First-principles data

- bixbyite In2O3 in Ia-3, Ga on In's site next to interstitial O, charge +1, spin 1/2, on the In site with 6 O at a mean 2.19 Å, about C1 symmetry, nucleus: In with 5 O at 2.07 to 2.20 Å, 2.96 Å from the atom with the most spin: HSE06 (remark: the isotropic part lacks core polarization) indium-115 isotropic HFC constant -9.24 MHz, anisotropic ¹¹⁵In hyperfine interaction constant b (A∥ = a + 2b) 2.63 MHz